{"formula": "a-InGaZnO4 (cooling rate 3 K/ps)", "case": "O atom (bonded to 2 In and 1 Zn; to 2 In, 1 Ga and 1 Zn without the defect; 2.65 Å from the defect) at an O vacancy (charge 0; the missing O was bonded to 2 In, 1 Ga and 1 Zn; nearest metals Zn at 1.5 Å, In at 1.9 Å, Ga at 2.1 Å, In at 3.0 Å and Ga at 3.6 Å)", "xc": "HSE06 on r2SCAN geometries", "remark": "such values missed their lab check; a learned potential made the glass; includes a lasting rearrangement of the glass; the sign means little, as η is near 1", "¹⁷O NMR quadrupolar coupling parameter C_Q [MHz]": -3.16}
{"formula": "the reaction Al(C2H5)(acac)* → Al(C2H5)* + acac* on Al-terminated RuAl(100)", "case": "acac: acetylacetonate", "xc": "optB88-vdW//rev-vdW-DF2", "remark": "the same calculation in rev-vdW-DF2 missed its lab check; only an estimate, as no saddle converged", "energy barrier for the surface reaction from the adsorbed initial state [eV]": 2.29}